First-principles data

## W₂Ti (space group I4/mmm, no. 139)
DFT-PBEsol results
density of states within about 0.2 eV of the Fermi energy: 0.945 states/eV per atom
average electron speed at the Fermi level: 4.456 10⁵ m/s

## NiCoFeB₃ (space group Cm, no. 8), neutral V_Ni center (site 2 of 2), 36-atom cell
DFT-PBEsol results
density of states within about 0.4 eV of the Fermi energy: 0.485 states/eV per atom
spin polarization near EF: -2.43 %
net μ_spin per cell: 3.09 Bohr magnetons
largest local magnetic moment (spin contribution): 0.716 Bohr magnetons